O-site F dopant in a-InGaZnO<sub>4</sub> (3 K/ps quench), host O site with Ga/Zn/Zn/In neighbours originally at 1.85/1.97/2.14/2.21 Å
functional: r2SCAN
remark: a learned potential made the glass; not checked against measurements; one site in one model
reaction energy of filling the O vacancy (negative if favourable) (from ½F2, charge 0 when empty and +1 when filled, Fermi level at the conduction band minimum): -4.71 eV
reaction energy of filling the O vacancy (negative if favourable) (from ½F2, charge +2 when empty and +1 when filled, Fermi level at the conduction band minimum): -4.64 eV